First-principles data

H3CO–Si(O)–NH–Si–Cl dimers at +1% strain; Quantum ESPRESSO (PBE, equivalent core); N 1s shift -0.47 eV; Si 2p shift of the left atom 1.92 eV
surface of HCC–Si(NH)–O–Si–CH$_{3}$ dimer units strained to ε = −1%; VASP (PBE, half hole); N 1s shift -1.21 eV; Si 2p shift of the left atom 1.61 eV; Si 2p shift of the right atom 1.19 eV
H$_{2}$N–Si–Si–F dimer under +1.5% strain; VASP (PBE, half hole); N 1s shift -0.30 eV; Si 2p shift of the right atom 1.05 eV
surface with F–Si(NH)–NH–Si–CN dimer units; r²SCAN ΔSCF with a full core hole; N 1s shift -0.85 eV; Si 2p shift of the left atom 1.66 eV; Si 2p shift of the right atom 1.31 eV
NC–Si–S–Si–F dimers at +1.5% strain; VASP (PBE, half hole); N 1s shift -1.17 eV; Si 2p shift of the right atom 1.32 eV
H$_{3}$CO–Si(O)–NH–Si–NH$_{2}$ dimer under +1% strain; VASP (PBE, initial state); N 1s shift -0.44 eV; Si 2p shift of the left atom 0.73 eV
HO–Si(NH)–S–Si–Cl dimers at +2% strain; r²SCAN ΔSCF with a full core hole; N 1s shift -1.30 eV; Si 2p shift of the right atom 1.49 eV
HO–Si(O)–CH$_{2}$–Si–CN dimer under +1% strain; VASP (PBE, half hole); N 1s shift -0.86 eV; Si 2p shift of the right atom 0.92 eV